formula & symmetry & system & functional & result \\
\hline
Cu$_{4}$ZnS$_{3}$ & No. 5 & - & r2SCANh & calculated band gap 1.4 eV \\
Ti$_{3}$W$_{5}$Co$_{2}$ & No. 123 & (110) surface plane & DFT (r2SCAN) & E$_{vac}$ − E$_{F}$ 4.6 eV \\